Computed values

compound & symmetry & case & functional & total magnetic moment change ΔM [μ_B] \\
\hline
BaMn$_2$O(PO$_4$)$_2$ & C2 & neutral Ba vacancy, barium chemical potential at its upper limit & r²SCAN+U & -2 \\